DFT results

Formula, Case, Functional, Remark, Chlorine vibrational wavenumber in the fixed host (lowest of three modes) [cm^-1], Vibrational wavenumber of Cl in the frozen host (intermediate of three modes) [cm^-1], Highest of the three local vibrational mode (LVM) frequencies of Cl in the frozen host [cm^-1]
an extra Cl atom in amorphous Ta50Si20N30, "in one cell, at the most stable site, with nearby atoms Ta 2.48, Ta 2.48, Ta 2.55, N 2.75, N 2.78, N 2.81, Ta 2.89, Ta 3.04 Å away", DFT (r2SCAN), "a most stable site has a host atom moved to another place, and a lower one may have been missed; a learned potential made the glass", 213, 261, 346